amorphous indium gallium zinc oxide with an atomic ratio of In:Ga:Zn = 1:3:2, O atom (neighbours Ga at 1.90 Å (which has 3 O), Ga at 1.91 Å (4 O), Ga at 1.97 Å (4 O); 2.18 Å from the defect) at an O vacancy (charge +1; the missing O was bonded to 3 Ga; nearest metals Ga at 1.9 Å, Ga at 1.9 Å, Ga at 2.1 Å, Ga at 3.5 Å and Ga at 3.6 Å) by LAK on r2SCAN geometries (remark: a learned potential made the glass; this form is never the stable one in HSE06) → s-like net spin within the atom's PAW radius 0.009 electrons, np↑ − np↓ within the atomic PAW sphere 0.048 electrons
clean tungsten (110) surface, reaction [C5H7O2]* + Ta(NMe2)5 → NMe2* + [C5H7O2]Ta(NMe2)4* (Ta(NMe2)5 = pentakis(dimethylamido)tantalum) at a full inhibitor layer of acetylacetone (enol) (bound by Hacac → C5H7O2* + ½ H2; 2.7 per nm²), A = 1.48 nm², P = 10 Pa by transition-state theory on r2SCAN+rVV10 (remark: not checked against measurements; from a constrained structure, not a true saddle; with estimated vibrations) → log10 of the prefactor of the reaction from the adsorbed state in s⁻¹ at 250 °C 9.6, log10(k/s⁻¹) from the adsorbed state at 250 °C -42.8
bare TiN(100) slab, reaction Ru(EtCp)(dmpd) → Ru(dmpd)* + EtCp* (Ru(EtCp)(dmpd) = (2,4-dimethylpentadienyl)(ethylcyclopentadienyl)ruthenium) at a full inhibitor layer of butanethiol (bound by BuSH → C4H9S* + ½ H2; 5.6 per nm²), less one molecule per cell,, A = 1.78 nm², P = 10 Pa by transition-state theory on optB88-vdW//r2SCAN+rVV10 (remark: not checked against measurements; from a constrained structure, not a true saddle; its electronic state is in doubt; the reference layer relaxed to a lower form; with estimated vibrations) → log10(k/s⁻¹) from the adsorbed state at 250 °C -47.5
a-Si3N4 with 4.3×10¹⁴ cm⁻² NH2 and 4.3×10¹⁴ cm⁻² NH versus a-SiO2 with 4.1×10¹⁴ cm⁻² OH, initial uptake of HfI4 with no inhibitor, precursor pressure at the surface 10 Pa by transition-state theory on rev-vdW-DF2//r2SCAN+rVV10 (no better than guessing on published processes) (remark: this method missed its lab check on sticking probabilities; first steps on ideal surfaces, not a film's selectivity; one patch of a glass that a learned potential made; the reference surface relaxed to a lower form; the slab has a lower form; this approach missed its lab check on selectivity; uptake on Si3N4 may be too high) → log10 of the uptake selectivity for Si3N4 over SiO2 (ratio of rates) at 150 °C 0.0, log10 of the uptake selectivity for Si3N4 over SiO2 (ratio of rates) at 250 °C 0.0, log10 of the uptake selectivity for Si3N4 over SiO2 (ratio of rates) at 350 °C 0.2
gaseous InBr3(OMe2)⁺, doublet, cation of: tribromo(dimethyl ether)indium by ωB97X-D3(BJ) → vibrational zero-point energy 2.306 eV
dissociative electron ionisation of an isolated Ru(PF3)4 molecule into Ru(PF3)3⁺, neutral PF3 and 2 outgoing electrons by PBE0-D3(BJ)//ωB97X-D3(BJ) (remark: not checked against measurements) → thermochemical threshold Eth(0 K) 9.23 eV
wurtzite AlN(0001) capacitor with shorted RuAl(110) electrodes, single-domain film of 8 cation layers, abrupt interfaces, CsCl-type RuAl coherently strained to the film by TASK on r2SCAN+rVV10 geometries (remark: the same calculation in r2SCAN+rVV10 missed its lab check; the electrode is strained by up to 6.2%; an electrode reconstructed; includes any change in the interface's bonding) → change in electron barrier height on polarisation reversal (pointing away from the electrode minus towards it) -0.41 eV
amorphous SiO2 with 4.1 F per nm², etch step (*O)2SiF2 + HF(g) + HF(g) → (*O)SiF3 + *OH + HF(g) (HF breaking the Si-O back bond, with a second HF as the proton's relay), at the Si that starts bonded to F at 1.56, F at 1.58, O at 1.60 and O at 1.61 Å, whose 1.61 Å bond breaks, 1.45 nm² cell by r2SCAN+rVV10 (remark: this method missed its lab check on barriers; a lower adsorbed state, with the proton already passed, may exist; one patch of a glass that a learned potential made; one site of one small amorphous model; the surface is metastable, as it has a lower form) → reaction barrier measured from the adsorbed initial state 0.74 eV, overall reaction barrier, taken as the greatest climb from any state to a later one on the energy profile including desorption 0.74 eV
amorphous indium gallium zinc oxide with an atomic ratio of In:Ga:Zn = 2:1:1, Zn atom (bonded to 4 O; 3.41 Å from the defect) at an O vacancy holding two H (charge 0; as two H on metals; the missing O was bonded to 1 In, 1 Ga and 1 Zn; nearest metals Zn at 1.5 Å, Ga at 2.0 Å, In at 2.2 Å, Ga at 2.8 Å and Zn at 3.7 Å) by LAK on r2SCAN geometries (remark: such values missed their lab check; a learned potential made the glass) → C_Q(⁶⁷Zn) -24.7 MHz
8-formula-unit CaTiO3 perovskite supercell with 6 Sn substituted for Ti, P21, one SQS, σij = 0, pseudocubic frame with a ≤ b ≤ c by GGA-PBEsol (remark: not checked against measurements) → lattice parameter a 3.917 Å, unit-cell dimension b 3.918 Å, c lattice parameter 3.920 Å, formula-unit volume 60.13 Å³, average M–X–M angle between connected octahedra 147.1 degrees, max. cell-angle deviation from 90° 1.7 degrees
freestanding anatase-phase (I41/amd) TiO2 nanosheet with (001) faces and 6 cation layers, 2×2 cell, with 1 × (O replaced by 2 Cl) on each face per 57 Å² cell by r2SCAN+rVV10 (remark: not checked against measurements) → percent change in the distance between cation planes 1 and 2 with respect to the bulk (counting inward from each surface and averaging the two) -1.1 %, percent change in the distance between cation planes 2 and 3 with respect to the bulk (counting inward from each surface and averaging the two) 0.1 %, percent change in the distance between cation planes 3 and 4 with respect to the bulk (counting inward from each surface and averaging the two) 0.0 %
Ti3AlC(001)/m-HfO2(001)/Ti3AlC(001) stack with an interstitial N, outer atomic plane of the electrode at interface 1, 7.5·10¹³ per square centimeter by LAK (remark: one site in one model; only its sign was checked against measurements) → electron barrier shift (positive for an increase in effective work function) -0.02 eV
clean GaN(11-20), reaction In (adatom) + Ga (top layer) → In (top layer) + Ga (adatom) (an adatom's exchange into the top layer), 1.14 nm² cell by rev-vdW-DF2//r2SCAN+rVV10 (remark: not checked against measurements; its electronic state is in doubt) → activation barrier 2.08 eV, reverse reaction barrier 0.87 eV
amorphous indium gallium zinc oxide with an atomic ratio of In:Ga:Zn = 4:2:3, O atom (bonded to 4 In; 3.35 Å from the defect) at an O vacancy (charge +2; the missing O was bonded to 2 In, 1 Ga and 1 Zn; nearest metals Zn at 2.0 Å, In at 2.3 Å, In at 2.4 Å, Ga at 2.5 Å and Ga at 2.7 Å) by r²SCAN (remark: not checked against measurements; a learned potential made the glass; without the cell's charged background, about 0.2 eV higher per unit of positive charge; with the core hole its sign may differ) → O 1s binding energy shift without final-state effects, relative to the O average in the defect-free film 0.29 eV, ΔEB(O 1s, initial state) with respect to the same site in the defect-free cell 0.15 eV
clean copper (111) surface, reaction [C5H4N]* + Hf(NEtMe)4 → NEtMe* + [C5H4N]Hf(NEtMe)3* (Hf(NEtMe)4 = tetrakis(ethylmethylamido)hafnium) at a full inhibitor layer of pyridine (bound by pyridine → C5H4N* + ½ H2; 4.7 per nm²), less one molecule per cell,, A = 1.48 nm², P = 10 Pa by transition-state theory on optB88-vdW//r2SCAN+rVV10 (remark: not checked against measurements; a surface atom is drawn up, over an unknown barrier; from a constrained structure, not a true saddle; with estimated vibrations) → log10(k/s⁻¹) from the adsorbed state at 250 °C -13.0
amorphous ternary oxide containing gallium and zinc in a mole ratio of 1 to 5, Zn atom (bonded to 4 O; 3.56 Å from the defect) at an O vacancy holding two H (charge +2; as one H on metal and a hydroxyl; the missing O was bonded to 2 Ga and 1 Zn; nearest metals Ga at 1.4 Å, Zn at 1.9 Å, Ga at 2.3 Å, Zn at 3.6 Å and Zn at 3.6 Å) by r²SCAN (remark: such values missed their lab check; a learned potential made the glass; includes a lasting rearrangement of the glass) → C_Q(⁶⁷Zn) -29.0 MHz, η (EFG) 0.36
2H-MoSe2 (P63/mmc), chromium-for-molybdenum substitution, using elemental reference phases for the atomic chemical potentials by HSE (remark: a hybrid suits this metal reservoir poorly; not checked against measurements) → formation energy with the Fermi level at midgap 1.39 eV, most stable charge state with the Fermi level at midgap 0.00 e, charge-state 0 formation energy (EF at the VB maximum) 1.39 eV, charge-state -1 formation energy (EF at the VB maximum) 2.27 eV
SiH2 on the fully Si–H terminated Si(111) surface, coverage 0.87 per nm², reacted: SiH3 (with H from the surface, on Si) by r2SCAN+rVV10 → shortest adsorbate Si–surface Si bond length 2.34 Å, minimum Si-H distance between adsorbate Si and surface H 1.49 Å
cubic Ir (Fm-3m), Mn on Ir's site at the 1/2⟨110⟩ edge dislocation, b = 1/2⟨110⟩, ξ ∥ ⟨112⟩, (111) glide plane, defect repeated periodically every 9.4 Å along the line by r2SCAN on PBEsol geometries (remark: this method missed its lab check in other metals) → defect–dislocation binding energy, positive for attraction 0.35 eV
Hacac on Rh(111), Hacac: acetylacetone (enol) by rev-vdW-DF2 (remark: this method missed its lab check on binding energies) → Gibbs adsorption energy within the harmonic approximation at 200 °C and 10 Pa -0.08 eV, Gibbs adsorption energy within the harmonic approximation at 300 °C and 10 Pa 0.23 eV, Gibbs adsorption energy within the harmonic approximation at 400 °C and 10 Pa 0.54 eV
amorphous indium gallium zinc oxide with an atomic ratio of In:Ga:Zn = 1:3:6, O atom (bonded to 1 In and 3 Zn; 3.32 Å from the defect) at an O vacancy (charge +2; the missing O was bonded to 4 Zn; nearest metals Zn at 2.2 Å, Zn at 2.3 Å, Zn at 2.5 Å, Zn at 2.6 Å and Zn at 2.7 Å) by LAK on r2SCAN geometries (remark: such values missed their lab check; a learned potential made the glass) → ¹⁷O QCC (C_Q) 2.17 MHz
wurtzite GaN (P63mc), Ru on Ga's site, net spin 1 μB at charge +2 and 0 μB at charge +1 by DD-r2SCAN (remark: such values missed their lab check) → relaxation energy in charge state +2, from the equilibrium geometry of charge state +1 0.47 eV, HR factor, q = +2, starting at the q = +1 geometry 8.2, effective phonon frequency ħΩ for charge state +2 in the +2/+1 configuration coordinate diagram 50 meV, relaxation energy in charge state +1, from the equilibrium geometry of charge state +2 0.49 eV, HR factor, q = +1, starting at the q = +2 geometry 8.4, effective phonon frequency ħΩ for charge state +1 in the +2/+1 configuration coordinate diagram 51 meV
hexagonal Cu3P (P63cm), DFT-r2SCAN optimised crystal structure by GGA-PBEsol → ballistic conductance per unit area across the (0001) plane 0.116 ×10¹⁵ S/m², ballistic conductance per unit area across the (10-10) plane 0.134 ×10¹⁵ S/m², ballistic conductance per unit area across the (11-20) plane 0.135 ×10¹⁵ S/m², ballistic conductance per unit area across the (10-11) plane 0.130 ×10¹⁵ S/m²
isolated Ne⁰–Br⁰ atom pair, lowest of the calculated electronic states by scalar-relativistic r2SCAN → HOMO energy at 0.45 Å -4.42 eV, HOMO energy at 0.5 Å -5.05 eV, HOMO energy at 0.6 Å -4.38 eV, HOMO energy at 0.7 Å -3.91 eV, HOMO energy at 0.8 Å -3.71 eV, HOMO energy at 0.9 Å -3.56 eV